DFT results

With r²SCAN+rVV10, we obtain for Zr(NMe2)4 adsorbed on bare Co(0001) (0.68 intact molecules per nm²) a shortest Zr-Co bond length between adsorbate and surface of 2.63 angstrom, a shortest N-Co bond length between adsorbate and surface of 2.06 angstrom, a maximum change in Zr–N bond length upon adsorption of 0.174 angstrom and a maximum change in C–N bond length upon adsorption of 0.029 angstrom.